Task: estimate the HSE06 on r²SCAN geometries result for an O atom (bonded to 1 In and 2 Ga; 3.47 Å from the defect) at interstitial H (charge -1; as H on metal; nearest metals Ga at 1.7 Å, Ga at 1.8 Å, Ga at 2.3 Å, Ga at 2.8 Å and In at 3.3 Å) in amorphous In-Ga oxide (In:Ga = 1:5) (remark: such values missed their lab check; a learned potential made the glass; usually not the lowest form at this charge; the sign means little, as η is near 1).
Answer: nuclear quadrupole coupling constant C_Q of ¹⁷O 4.68 MHz

Task: estimate the LAK on r²SCAN geometries result for an O atom (bonded to 1 In, 1 Ga and 1 Zn; 2.74 Å from the defect) at interstitial H (charge -1; as a hydroxyl; nearest metals Ga at 2.4 Å, In at 2.6 Å, Ga at 2.7 Å, Zn at 2.8 Å and In at 3.3 Å) in a-InGaZnO4 (remark: such values missed their lab check; a learned potential made the glass; it may ionize in a larger cell; metals trap two of the electrons, and in HSE06 such forms are almost never as stable as charge +1).
Answer: nuclear quadrupole coupling constant C_Q of ¹⁷O 5.61 MHz

Q: What does DFT-r2SCAN give for an O atom (bonded to 1 In and 3 Zn; 3.93 Å from the defect) at interstitial H (charge -1; as a hydroxyl; nearest metals Ga at 2.2 Å, Zn at 2.2 Å, Ga at 2.5 Å, Zn at 2.6 Å and In at 3.1 Å) in amorphous oxide with a metal composition of In:Ga:Zn = 4:2:3 (remark: not checked against measurements; a learned potential made the glass; metals trap two of the electrons, and in HSE06 such forms are almost never as stable as charge +1; includes a lasting rearrangement of the glass; without the cell's charged background, about 0.2 eV higher per unit of positive charge; with the core hole its sign may differ)?
A: The O 1s BE shift (initial state only) vs. mean O BE of the defect-free film is -0.34 eV and the O 1s binding energy shift in the initial-state approximation, relative to the same atom without the defect is -0.06 eV.

Task: estimate the harmonic transition-state theory on r²SCAN+rVV10//rev-vdW-DF2 result for the reaction MoOBr2* → MoOBr* + Br* on Mo/N-terminated β-Mo2N(001) (remark: the same calculation in rev-vdW-DF2 missed its lab check on barriers).
Answer: log10(kf/s⁻¹) at 200 °C 9.3, log10(kf/s⁻¹) at 300 °C 9.9, log10(kf/s⁻¹) at 400 °C 10.3 and log10 of the reverse reaction rate per site in s⁻¹ at unit coverages and 300 °C 1.0

Q: What does DD-r²SCAN give for F on O's site next to Na on Zn's site in wurtzite ZnO [P63mc] (in its lowest form at each charge) (remark: not checked against measurements)?
A: The lowest principal elastic dipole moment at charge 0 (positive sign: defect expands the lattice) is 6.3 eV, the intermediate eigenvalue of the elastic dipole tensor in charge state 0 (positive for lattice expansion) is 7.6 eV and the largest eigenvalue of the defect force-dipole tensor at charge 0 (positive when the defect expands the lattice) is 8.2 eV.

Task: estimate the RPBE//rev-vdW-DF2 result for ditungsten nitride (W2N) [R-3m] (remark: not checked against measurements).
Answer: Gibbs free energy of formation at 200 °C from solid W and N2 gas at 1 bar (harmonic approximation) 0.105 eV atom⁻¹, Gibbs free energy of formation at 300 °C from solid W and N2 gas at 1 bar (harmonic approximation) 0.134 eV atom⁻¹ and Gibbs free energy of formation at 400 °C from solid W and N2 gas at 1 bar (harmonic approximation) 0.162 eV atom⁻¹

Task: estimate the optB88-vdW//r²SCAN+rVV10 result for the reaction MoCl5 → MoCl4* + Cl* at a full inhibitor layer of acetic acid (bound by AcOH → C2H3O2* + ½ H2; 7.2 per nm²) on bare Pt(111) surface (1.67 nm² supercell) (remark: not checked against measurements; a surface atom is drawn up, over an unknown barrier; an inhibitor lifts off the surface, over an unknown barrier; an unconfirmed saddle; includes a rearrangement of the surface; the inhibitors move aside, over an unknown barrier).
Answer: apparent activation energy relative to the separated reactants 0.68 eV and inhibitor-induced shift in transition-state energy (inhibited minus uninhibited surface, each at its best site) 3.03 eV

Task: estimate the r²SCAN+rVV10 result for the band of the Si-O stretch of OH bonded to Si (mixed with the bend of OH bonded to Si; motion of the slab's own bonds; one mode per cell) at the reacting site before the step Hf-O-H* + SiH3(NiPr2) → Hf-O-SiH3* + HNiPr2 (earlier: HfCl4 binds at O-H and loses Cl as HCl, then H2O replaces the grafted group's Cl with OH, releasing HCl (three times)) on α-cristobalite SiO2(101) with a single-silanol density of 4.9 nm⁻² (cell area 1.6 nm²) (remark: such values missed their lab check in r2SCAN+rVV10).
Answer: harmonic normal-mode frequency 934 1/cm

Q: What does CCSD(T)//ωB97X-D3(BJ) give for electron-impact cracking of IrBr3 gas to IrBr2⁺ + Br + 2e⁻ (remark: not checked against measurements; a ground state's spin is unsure)?
A: The thermodynamic threshold energy at 0 K is 11.67 eV.

Q: What does PBEsol on HSE06 geometries give for the complex formed by a Ga monovacancy and O replacing N in gallium nitride (GaN) (charge -1, spin 1/2, about C1 symmetry, nucleus: N with 4 Ga at 1.94 to 1.96 Å, 2.97 Å from the atom with the most spin)?
A: The a_iso(¹⁴N) is 2.85 MHz, the ¹⁴N anisotropic hyperfine constant b (A∥ = a + 2b) is 1.96 MHz, the ¹⁴N nuclear quadrupole coupling constant is -0.13 MHz and the Voronoi spin population of the atom is 0.036 electrons.

Task: estimate the RPBE at r²SCAN's lattice result for the complex formed by Ta replacing Hf and C replacing O in baddeleyite-type hafnia (charge +2, at a 3-fold site of O, C1 symmetry, local vibrational mode: the only one, mainly a stretch of O-C) (remark: its lab check passed, but had no case like this).
Answer: mode frequency (harmonic) 915 1/cm

Q: What does r²SCAN+rVV10 give for the reaction [C6H6N]* + Hf(OiPr)4 → OiPr* + [C6H6N]Hf(OiPr)3 (Hf(OiPr)4 = tetraisopropoxohafnium) at a full inhibitor layer of aniline (bound by aniline → C6H6N* + ½ H2; 5.4 per nm²) on bare Cu(111) surface (1.48 nm² supercell) (remark: not checked against measurements; a surface atom is drawn up, over an unknown barrier)?
A: The ΔE_rxn (separated reactants → adsorbed products) is 1.13 eV and the reaction energy from the separated reactants to the separated products is 2.64 eV.